formula; space group; functional; N(E) within ~0.2 eV of EF [states/eV per atom]
TaTiSi2C4; P3m1; SG4; 0.290
VW2N3; Cm; r²SCAN+D3(BJ); 0.510